Task: estimate the DFT (r2SCAN) result for Fe₄TaHf₅ (P4/mmm).
Answer: lowest optical phonon at the zone centre (negative if imaginary) 46.34 cm⁻¹

Task: estimate the PBEsol+DMFT result for the (100) surface of CoPt2Ni (I4/mmm) (7.5 Å film).
Answer: largest lasting moment of a d shell in the paramagnet 1.880 μB and largest instantaneous moment of a d shell 2.015 μB

Task: estimate the rMS-RPBEl result for W replacing Hf in CoHfGe₂ (P4/nmm) (substituted fraction x = 1/8) (remark: doubtful: it includes the strain energy of another functional's geometry).
Answer: substitution energy 2.43 eV

Task: estimate the DFT (LDA) result for S substituting for As (site 2 of 2) in Ga6P3As2Sb (Cm) (1 in 6) (remark: doubtful: it includes the strain energy of another functional's geometry).
Answer: substitution energy -0.13 eV